## monoclinic Al2 Au1 La1 (No. 12)
r2SCAN meta-GGA results
lattice constant a: 7.501 Å
lattice constant b: 4.329 Å
lattice constant c: 6.113 Å
density: 7.146 g/cm³
mean distance to the nearest neighbour: 2.761 Å
mean distance from Al to its 10 nearest neighbours: 2.963 Å

## orthorhombic Ba1 Pd1 Sr3 (No. 36)
PET-MAD-S 1.6 (machine-learned potential) results
volume: 48 Å³ per atom

## trigonal Al5 Co1 (No. 156), neutral vacancy on the Al sublattice (site 2 of 10), 48-atom supercell
DFT (PBEsol) results
density of states within about 0.4 eV of the Fermi level: 0.516 states/eV per atom
spin polarisation near the Fermi level: -13.67 %
net spin moment of the cell: 4.609 μB
largest spin moment on one atom: 0.752 μB

## Pb2Si3Ge5 (Imm2)
PET-OMAD-S (machine-learned potential) results
formation energy: 0.2 eV per atom

## tetragonal Al1 Ga3 La2 Pt4 (No. 115), neutral vacancy on the Pt sublattice (site 2 of 3), 30-atom supercell
DFT (PBEsol) results
density of states within about 0.4 eV of the Fermi level: 0.630 states/eV per atom

## orthorhombic Al1 Ga1 In3 P5 (No. 20)
r2SCAN meta-GGA results
hole mass (harmonic mean over directions): 0.242 m_e
energy of mixing from In3Ga2P5 and In3Al2P5 in the I-4m2 structure: 1.062 meV/atom

## monoclinic S2 Se1 Te3 Zn6 (No. 8)
PBEsol0 results
calculated widest gap near the Fermi level: 2.298 eV
calculated gap between filled and empty levels: 2.298 eV

## tetragonal Cd1 Li1 P1 Se4 (No. 82), neutral vacancy on the P sublattice, 35-atom cell, chemical potentials of the pure elements
HSE06 hybrid DFT results
remark: doubtful: it includes the strain energy of another functional's geometry
formation energy: 2.8 eV